HSE06 hybrid DFT gives Sr₂MnO₃ (strontium manganese oxide) in Immm an isotropic aggregate V_S of 3.483 km/s and a Debye characteristic temperature from elastic data of 468.0 K.

PET-OMAD-S (machine-learned potential) gives Na₃K₃Sb₂AsH₃ in R3 an isotropic aggregate V_S of 1.662 km/s and a Debye characteristic temperature from elastic data of 185.0 K.

PET-OMat-S (machine-learned potential) predicts that ordered Sr₁.₅Ca₀.₅Pt₃Cu in R3m has an isotropic aggregate V_S of 1.989 km/s and a Debye characteristic temperature from elastic data of 245.8 K.

PET-OMAD-S+D3(BJ) (machine-learned potential) gives ordered ZnSe₀.₄S₀.₄Te₀.₂ in Imm2 an isotropic aggregate V_S of 2.328 km/s and a Debye characteristic temperature from elastic data of 279.8 K.

HSE06 hybrid DFT predicts that Ba₂HgBiSb (barium mercury bismuth antimonide) in P2₁/m has an isotropic aggregate V_S of 1.443 km/s and a Debye characteristic temperature from elastic data of 140.9 K.

Stillinger-Weber (force field) gives ordered Zn₀.₅Cd₀.₅S₀.₂₅Se₀.₅Te₀.₂₅ in Amm2 an isotropic aggregate V_S of 2.426 km/s and a Debye characteristic temperature from elastic data of 272.5 K.

DFT (PBEsol) gives AgGaSO5 in C2/c an isotropic aggregate V_S of 2.262 km/s and a Debye characteristic temperature from elastic data of 334.6 K.

DFT (PBEsol) predicts that Mg₃BeTeS₃ in Cm has an isotropic aggregate V_S of 2.688 km/s and a Debye characteristic temperature from elastic data of 318.1 K.

DFT (PBEsol) predicts that VMnF6 in R-3 (remark: not the ground state) has an isotropic aggregate V_S of 2.442 km/s and a Debye characteristic temperature from elastic data of 328.4 K.

DFT (PBEsol) gives Ca₄Sc₄Ga₂O₁₃ (calcium scandium gallium oxide) in I4̄2m an isotropic aggregate V_S of 2.706 km/s and a Debye characteristic temperature from elastic data of 353.9 K.

DFT (PBEsol) gives Fe₆TlGe (iron thallium germanide) in P4/mmm an isotropic aggregate V_S of 2.562 km/s and a Debye characteristic temperature from elastic data of 368.5 K.

SevenNet-0 (machine-learned potential) gives ordered FeAl₁.₅Ga₀.₅ in C2 an isotropic aggregate V_S of 2.138 km/s and a Debye characteristic temperature from elastic data of 307.0 K.

PET-OMat-S (machine-learned potential) predicts that Mo₆AlGe (molybdenum aluminum germanide) in Pm3̄ has an isotropic aggregate V_S of 3.565 km/s and a Debye characteristic temperature from elastic data of 476.8 K.

DFT (PBEsol) predicts that FeCuN in P4/nmm has an isotropic aggregate V_S of 2.820 km/s and a Debye characteristic temperature from elastic data of 445.2 K.

PET-OMAD-S (machine-learned potential) predicts that PbSnGeSi in I2₁2₁2₁ has an isotropic aggregate V_S of 1.869 km/s and a Debye characteristic temperature from elastic data of 203.2 K.

HSE06 hybrid DFT gives ordered Cs₀.₅K₀.₅InO in Cm an isotropic aggregate V_S of 1.598 km/s and a Debye characteristic temperature from elastic data of 177.9 K.

PET-OMat-S (machine-learned potential) predicts that Ta4Nb4CoRu in Cmmm has an isotropic aggregate V_S of 2.062 km/s and a Debye characteristic temperature from elastic data of 269.3 K.

PET-OMat-S (machine-learned potential) gives the Ni-Au-Zn-Cu compound Ni₆Au₃Zn₂Cu in C2/m an isotropic aggregate V_S of 2.029 km/s and a Debye characteristic temperature from elastic data of 288.7 K.

r2SCAN meta-GGA gives Sn₂La₂S₃OCl₂ in Pm an isotropic aggregate V_S of 1.437 km/s and a Debye characteristic temperature from elastic data of 153.8 K.

PET-MAD-S 1.6 (machine-learned potential) gives Y6InAgZn4 in I4/mmm an isotropic aggregate V_S of 2.292 km/s and a Debye characteristic temperature from elastic data of 265.7 K.

DFT-LDA predicts that Cs4IF3 in Pm-3m has an isotropic aggregate V_S of 1.360 km/s and a Debye characteristic temperature from elastic data of 138.3 K.

DFT (PBEsol) gives ordered KAuI₀.₅Cl₁.₅ in Cm an isotropic aggregate V_S of 0.725 km/s and a Debye characteristic temperature from elastic data of 73.01 K.

PET-MAD-S 1.6+D3(BJ) (machine-learned potential) gives Ca₄Sr₂P₃At₃ in C2/m an isotropic aggregate V_S of 1.963 km/s and a Debye characteristic temperature from elastic data of 203.9 K.

DFT (PBEsol) gives the Nb-Au compound NbAu₄ in C2/m an isotropic aggregate V_S of 1.355 km/s and a Debye characteristic temperature from elastic data of 178.3 K.

PET-OMat-S (machine-learned potential) gives Mn₃ZnO₄ (manganese zinc oxide) in P4̄3m (remark: not the ground state) an isotropic aggregate V_S of 2.608 km/s and a Debye characteristic temperature from elastic data of 365.5 K.

DFT (PBEsol) predicts that ordered AlSe₀.₅S₀.₅ in Pmn2₁ has an isotropic aggregate V_S of 2.247 km/s and a Debye characteristic temperature from elastic data of 258.0 K.

SevenNet-l3i5 (machine-learned potential) gives BaCaAg4S4 in C2/m an isotropic aggregate V_S of 1.804 km/s and a Debye characteristic temperature from elastic data of 212.3 K.

DFT (PBEsol) gives ordered Sr₁.₅Ca₀.₅HgGe in P4̄m2 an isotropic aggregate V_S of 2.117 km/s and a Debye characteristic temperature from elastic data of 230.6 K.

DFT (PBEsol) gives CoPdNi₂N (cobalt palladium nickel nitride) in P4/mmm an isotropic aggregate V_S of 3.106 km/s and a Debye characteristic temperature from elastic data of 473.4 K.

r2SCAN meta-GGA gives HfAu₂BaSe₃S in P1 an isotropic aggregate V_S of 1.103 km/s and a Debye characteristic temperature from elastic data of 120.7 K.

DFT (PBEsol) gives ordered Cs₁.₅K₀.₅AgP in Pm an isotropic aggregate V_S of 1.317 km/s and a Debye characteristic temperature from elastic data of 138.5 K.

PET-OMAD-S+D3(BJ) (machine-learned potential) gives Cd₂AgCuBa₂S₅ in Cm an isotropic aggregate V_S of 2.017 km/s and a Debye characteristic temperature from elastic data of 241.2 K.